DFT results

AuBi2Pd3Sb6 (space group #148), V_Bi (q = 0) defect, simulation box of 48 atoms; optB88-vdW; DOS near EF (about ±0.4 eV) 0.423 states/eV per atom
Nb3Pd (space group #223), H_i (q = 0) defect, simulation box of 32 atoms; r2SCAN meta-GGA; DOS near EF (about ±0.4 eV) 1.022 states/eV per atom
CuIrGeS4 (space group Imma), neutral S-on-Ir antisite, 28-atom cell; HSE06 hybrid DFT; calculated largest gap near EF 0.441 eV; calculated E_LUMO − E_HOMO 0.000 eV
BaPPd, (11-20)-oriented slab, ≈8-Å-thick layer, indices in the ordered crystal's lattice basis; DFT (PBEsol); E_vac − EF 3.21 eV